We ran r2SCAN+rVV10 on a ferroelectric Pca2_1 Hf₀.₅Zr₀.₅O₂(111) film sandwiched between Ru(0001) electrodes under short-circuit conditions (6 cation planes thick, ordered alloy, hcp Ru strained to fit the film, abrupt single-domain model, polarization counted from cubic fluorite, with Ge in place of all the outermost cations at its top interface, polarized toward the top interface, at the interface that the polarization points away from) (remark: not checked against measurements; the film became distorted at an interface) and found that its areal density of contacts from the film's O to the electrode's Ru is 11.0 per nm², its shortest length of contacts from the film's O to the electrode's Ru is 1.98 Å, its mean length of contacts from the film's O to the electrode's Ru is 2.18 Å, its areal density of contacts from the film's Zr to the electrode's Ru is 17.7 per nm², its shortest length of contacts from the film's Zr to the electrode's Ru is 2.97 Å and its mean length of contacts from the film's Zr to the electrode's Ru is 3.45 Å.